Computed values

Task: estimate the HSE06@PBE result for ferroelectric LiNbO3 (+2.25% shear strain between [1-100] and [0001]).
Answer: calculated energy gap 5.41 eV
In experiments on unstrained LiNbO3 (R3c), the optical gap is 3.8 eV (single crystal, onset of fundamental absorption, approximate).

Task: estimate the rVV10 result for ordered Sn0.625Ge0.375O (No. 44).
Answer: E_form -1.35 eV per atom

Q: What does r2SCAN0 give for ordered Cd0.5Zn0.5Te (No. 156) (+0.5% biaxial strain in the (0001) plane)?
A: The calculated energy gap is 2.48 eV.

Q: What does r²SCAN give for ZrWO5 (No. 107)?
A: The average volume per atom is 19.6 Å³ per atom.

Q: What does r²SCAN give for orthorhombic SrSnO3 (No. 62)?
A: The calculated density is 6.337 g/cm³, the mean distance to the closest neighbouring atom is 2.155 Å, the lattice constant a is 5.740 Å, the length of lattice vector b is 8.101 Å, the lattice constant c is 5.732 Å and the Sr-site bond length averaged over the 8 nearest neighbours is 2.694 Å.
Measurements on it find a density of 6.56 g/cm³ (orthorhombic, powder, X-ray density) and a = 4.033 Å (perovskite, on the paper's own axes).

Task: estimate the GGA-PBEsol result for Pb2Zn2Se3Te (No. 6).
Answer: E_form -0.45 eV per atom

Task: estimate the Tersoff (force field) result for ordered Si0.125Ge0.875 (No. 215) (-0.8% biaxial strain in the (111) plane) (remark: without LO-TO splitting).
Answer: highest-frequency Γ mode without LO–TO splitting 420 1/cm

Task: estimate the PBE+D3(BJ) result for 3R-MoSSe (No. 160).
Answer: electron effective mass m* 0.57 mₑ